DFT results

Crystal & Space group & measured & Theory & Remark & Result \\
\hline
cubic Pr$_{3}$Ni$_{6}$Ga$_{2}$ & No. 229 & - & DFT-r2SCAN & 4f moments left out & largest atomic moment 0.04 μB; magnetisation 0.03 T; size of the spin polarisation at Fermi level 13 % \\
Hg11Cd12FeO24 & C2/m & - & r2SCANh & the magnetic order is undecided & largest atomic moment 2.99 μB; magnetisation 0.06 T \\
orthorhombic Sr$_{2}$Ni$_{9}$Ga & No. 65 & - & DFT-r2SCAN & - & largest atomic moment 0.64 μB; magnetisation 0.21 T; size of the spin polarisation at Fermi level 56 %; lead of parallel spins over the best other order 30 meV per magnetic atom \\
monoclinic Sc$_{3}$MoN$_{4}$ & No. 13 & - & r2SCAN+rVV10 & - & largest atomic moment 0.89 μB; magnetisation 0.00 T; lead of parallel spins over the best other order -97 meV per magnetic atom \\
monoclinic Mg$_{2}$Mn(PO$_{4}$)$_{2}$ & No. 14 & - & r2SCAN+U & - & largest atomic moment 4.26 μB; magnetisation 0.00 T; lead of parallel spins over the best other order -2 meV per magnetic atom \\
cubic Zr$_{3}$In$_{2}$N & No. 213 & - & DFT-r2SCAN & the magnetic order is undecided & largest atomic moment 0.06 μB; magnetisation 0.05 T; size of the spin polarisation at Fermi level 37 %; lead of parallel spins over the best other order 2 meV per magnetic atom \\
FeNi4 & I4/m & FeNi4 (Fm-3m): saturation magnetisation 1.05 T (298 K, bulk) & DFT-r2SCAN & - & largest atomic moment 3.09 μB; magnetisation 1.26 T; size of the spin polarisation at Fermi level 72 %; lead of parallel spins over the best other order 70 meV per magnetic atom \\
orthorhombic Sr$_{15}$NiGe$_{16}$O$_{48}$ & No. 44 & - & r2SCANh & the magnetic order is undecided & largest atomic moment 1.65 μB; magnetisation 0.03 T \\